K4InBrCl4 (space group Cm) was studied in hybrid DFT (HSE06), where its average distance from Br to its 6 nearest neighbors equals 3.270 angstrom and its average distance from Cl to its 6 nearest neighbors equals 3.206 angstrom. Within hybrid DFT (HSE06), Ba8N4BrClI2 (space group P2/m) is found to have an average distance from Br to its 6 nearest neighbors of 3.415 angstrom and an average distance from Cl to its 6 nearest neighbors of 3.387 angstrom. Ba2C2Br (space group C2/c) was studied in DFT (r2SCAN), where its average distance from Br to its 6 nearest neighbors equals 3.460 angstrom.